Computed values

Crystal, System, Theory, Minimum WBI of the Ti–O bonds to the ligand's carboxyl donor atoms, Highest Ti–O(carboxyl) Wiberg bond order, Lowest Wiberg bond order from Ti to the ligand's amine N, max WBI(Ti–N_amine) to the ligand, Wiberg bond order between Ti and the oxo ligand, Ti–hydroxido Wiberg BO
aqueous species TiO(C2H4NO2)2(OH)⁻, "distorted octahedral, singlet, ligand bound by 2 amine N and 2 carboxyl O; ligand, in any protonation state: glycinate", ωB97M-V/SMD//B3LYP-D4 with no outer waters, 0.37, 0.46, 0.17, 0.35, 1.83, 0.79